Calculated properties

Task: estimate the binary-encounter-Bethe (BEB) theory on Hartree-Fock orbitals with an ωB97M-V threshold result for gaseous TMCTS (name: 2,4,6,8-tetramethylcyclotetrasiloxane) (remark: not checked against measurements).
Answer: total electron-impact ionization cross section at 12 eV 0.222 Å², total electron-impact ionization cross section at 15 eV 1.68 Å², total electron-impact ionization cross section at 20 eV 7.55 Å², total electron-impact ionization cross section at 30 eV 16.9 Å², total electron-impact ionization cross section at 50 eV 25.1 Å² and total electron-impact ionization cross section at 70 eV 27.3 Å²